DFT results

OH-covered amorphous InGaZnO4 (6.9 nm⁻²), etch step *In + *OH + HF(g) + HF(g) → *In-F + HF(g) + H2O(g) (HF turning OH into H2O, with a second HF as the proton's relay, with its F going to In), cell area 1.16 nm² / r2SCAN+rVV10 (remark: one patch of a glass that a learned potential made; the saddle covers only a later part of the step; the surface is metastable, as it has a lower form) / O-Zn separation at the saddle point (bond broken in the reaction) 3.70 Å / lower limit of the imaginary vibrational frequency at the transition state 52 cm^-1
ZnO (space group P63mc), I1 stacking fault on (0001), εzz = +3% (z ∥ plane normal), enthalpy at the corresponding fixed σzz / DFT (r2SCAN) (remark: not checked against measurements) / fault energy per unit area 27.0 mJ/m²
Si(111) with one H on every top Si atom after H→Cl exchange of 5.2 per nm², reaction H(surface) + HCl(g) → Cl(surface) + H2(g), cell area 1.15 nm² / RPBE//r2SCAN+rVV10 (remark: r2SCAN+rVV10 missed its lab check on metals) / integral reaction energy at this coverage, averaged from zero coverage -0.58 eV / avg. reaction energy, initial coverage 2.6 nm⁻², final coverage as stated -0.51 eV
a-In2O3:O_i, at a site where it rests at charge 0 as a peroxide ion, with O bonded to In at 2.13 Å, and O bonded to In at 2.11 Å, In at 2.17 Å, Fermi level at the conduction band minimum, against ½O2 / HISS (remark: a learned potential made the glass; not checked against measurements, and a related check on crystals missed; one site in one model; includes a lasting rearrangement of the glass) / energy of formation for charge state -2 -0.76 eV